- CoRhGaAl intermetallic [F4̄3m, no. 216]: DFT (r2SCAN) elastic modulus c11 263 GPa, elastic modulus c12 150 GPa, elastic modulus c44 116 GPa